DFT results

monoclinic PtPd₂NiGe₄ in Pm, #6 was studied in WC (remark: doubtful: it includes the strain energy of another functional's geometry), where its formation enthalpy equals -0.5 eV per atom.
Within DFT-PBEsol, tetragonal LaSb in P4/mmm, #123 is found to have a calculated density of 7.289 g/cm³, a mean nearest-neighbour distance of 3.379 Å, a length of lattice vector a of 3.875 Å, a c-axis length of 3.956 Å and a mean bond length between the La site and its 12 nearest neighbours of 3.544 Å.
cubic PuGa₃ in Pm3̄m, #221 was studied in DFT (r2SCAN) (remark: doubtful: the cells may be in different spin or electronic states, so their differences needn't come from the stated change), where its N(E) within ~0.4 eV of EF equals 1.046 states/eV per atom and its maximum site-projected spin moment equals 5.077 Bohr magnetons.
Within DFT (r2SCAN), Y6ScAlN8 in P2/m is found to have a directional harmonic mean hole mass ⟨1/mh*⟩⁻¹ of 0.399 m₀ and a median energy of optical transitions of 5.072 eV.
RhAl5 in P-3m1 was studied in WC, where its N(E) within ~0.2 eV of EF equals 0.455 states/eV per atom.
tetragonal Fe₅Pb in P4/mmm, #123 (antiferromagnetic order between adjacent (110) planes) was studied in DFT (r2SCAN), where its net spin moment equals 0.0 μ_B/atom.
Within PET-MAD-S 1.6+D3(BJ) (machine-learned potential), tetragonal HgAl₂Po₄ in I4̄, #82 (remark: without LO-TO splitting) is found to have a highest Γ-point phonon frequency of 312 cm⁻¹.
Within DFT-PBEsol, Al8As7Sb in R3 is found to have a minimum optical phonon frequency ω_min at the Γ point (imaginary modes negative) of 75.49 cm⁻¹, a threshold energy for strong absorption (10 per micrometer) of 1.666 eV, a R at 589 nm of 45.75 %, a refractive index at a wavelength of 589 nm of 4.806, an Im(ñ) at 589 nm of 1.315 and a refractive index at a wavelength of 193 nm of 0.935.
trigonal BaTiSe₃ in P3m1, #156 ([0001], [112̄0] shear strain component = +4.5%) was studied in WC, where its strain energy equals 4.785 meV atom⁻¹ and its τ equals 1.293 GPa.
Within MACE-MPA-0 (machine-learned potential), orthorhombic Ga₃AlAsBi₃ in Pmm2, #25 is found to have a modulus of rigidity (Hill average) of 16.90 GPa, a polycrystalline Young's modulus (Hill) of 44.96 GPa, a VRH Poisson's ratio of 0.330, a longitudinal sound velocity vl (polycrystalline) of 3.223 km s⁻¹, a polycrystalline transverse sound velocity of 1.624 km s⁻¹ and a ΘD (elastic) of 173.7 K.
Within DFT (r2SCAN), tetragonal WCo₂Ni in P4/mmm, #123 (+2.4% strain along the [001] axis, no transverse cell relaxation) (remark: doubtful: the average over energy may be far from the value at the Fermi level itself, and can even change the other way) is found to have a N(E) within ~0.2 eV of EF of 0.527 states/eV per atom.
Within PET-OMat-S (machine-learned potential), monoclinic AuAsSe in P2₁/m, #11 (external pressure of 6 GPa) is found to have a volume per atom of 20 Å3/atom.
Within PET-OMAD-S (machine-learned potential), Ti4Rh4Bi3As in P-43m is found to have a bulk modulus B of 136 GPa.
hexagonal CaInSn in P6₃/mmc, #194 (external pressure of 2 GPa) was studied in HISS, where its volume per atom equals 26 Å3/atom.
Within DFT-PBEsol, Sr2HFBr2 in P-4m2 is found to have a minimum optical phonon frequency ω_min at the Γ point (imaginary modes negative) of 89.34 cm⁻¹, a ⟨ε∞⟩ of 3.711, a static refractive index n(0) averaged over directions of 1.926 and a signed birefringence (nε − nω) of 0.003.
Within RPA@PBEsol, Heusler-type Mn₃Si (remark: doubtful: it includes the strain energy of another functional's geometry) is found to have a formation enthalpy of -0.3 eV per atom. Experiment gives it a formation enthalpy of -137 kJ/mol (298 K).
Within DFT-PBEsol, tetragonal Sc₅Sb₄S in I4/m, #87 is found to have a formation enthalpy of -1.2 eV per atom.
orthorhombic WIr₂Co in Ama2, #40 was studied in SCAN, where its N(E) within ~0.2 eV of EF equals 0.448 states/eV per atom, its spin polarization near the Fermi level equals 3.07 % and its maximum site-projected spin moment equals 1.459 Bohr magnetons.
Within DFT (r2SCAN), rhombohedral PbHfS₃ in R3c, #161 (ε_biax = -1.6% in the (0001) plane) is found to have a directional harmonic mean hole mass ⟨1/mh*⟩⁻¹ of 0.647 m₀, a strain energy of 5.753 meV atom⁻¹ and a direction-averaged in-plane stress σip (positive for tension) of -2.379 GPa.
Within hybrid DFT (HSE06), tetragonal CaScSb₂ in I4/mmm, #139 (ε_biax = +3.6% in the (001) plane) is found to have a calculated bandgap of 0.0 eV.
Within DFT-PBEsol, tetragonal FeCo₂Sn in P4/mmm, #123 (ε_biax = +0.8% in the (001) plane) is found to have a length of lattice vector a of 4.091 Å, a c-axis length of 3.089 Å, a calculated density of 9.394 g/cm³, a mean nearest-neighbour distance of 2.563 Å, a shortest center-to-vertex distance in the Fe coordination polyhedron of 2.563 Å and a d_max from Fe to its first coordination shell of 3.089 Å.
orthorhombic SiS₂ (ε_biax = -4.5% in the (010) plane) was studied in WC, where its threshold energy for strong absorption (10 per micrometer) equals 3.998 eV, its R at 589 nm equals 15.51 %, its refractive index at a wavelength of 589 nm equals 2.299, its Im(ñ) at 589 nm equals 0.000, its refractive index at a wavelength of 193 nm equals 2.724 and its Im(ñ) at 193 nm equals 1.442.
hexagonal ZrNbCAs in P6₃mc, #186 was studied in DFT (r2SCAN), where its calculated density equals 7.357 g/cm³ and its mean nearest-neighbour distance equals 2.376 Å.
triclinic C₄H₂₀B₄Cl₂N₂O₆ in P1̄, #2 (+2.4% strain along the [010] axis, no transverse cell relaxation) was studied in DD-RSH-CAM, where its calculated Eg^dir equals 8.418 eV.
monoclinic ScGa₂AlN₄ in Pm, #6 ([100], [010] shear strain component = +2.25%) was studied in DFT (r2SCAN), where its mean nearest-neighbour distance equals 1.931 Å, its shortest center-to-vertex distance in the Sc coordination polyhedron equals 2.028 Å and its d_max from Sc to its first coordination shell equals 2.140 Å.
Within HSE06+D3, C2As2F12N2Te4 in P21/c (remark: doubtful) is found to have a directional harmonic mean hole mass ⟨1/mh*⟩⁻¹ of 5.420 m₀.
Within DFT-PBEsol, rhombohedral Pb₄CdS₃Se₂ in R3m, #160 (+1.5% equibiaxial strain in (112̄0), other strain components zero) is found to have a strain energy of 4.394 meV atom⁻¹ and a direction-averaged in-plane stress σip (positive for tension) of 1.872 GPa.
Within DFT-PBEsol, monoclinic Ga₂SSe₂ in Cc, #9 is found to have a bulk modulus B of 33 GPa.
Within PET-OMat-S (machine-learned potential), Ti4CoCu3 in Pmm2 is found to have a volume per atom of 14 Å3/atom.
Nb3Mo3PbGe in R3 was studied in vdW-DF3-opt1, where its volume per atom equals 17 Å3/atom.
Within PBE0-1/3, Cd3SnSe4 in I-42m is found to have a calculated Eg^dir of 3.223 eV.
tetragonal Cs₂NiH₅ in P4/mmm, #123 was studied in DFT-PBEsol, where its bulk modulus B equals 21 GPa.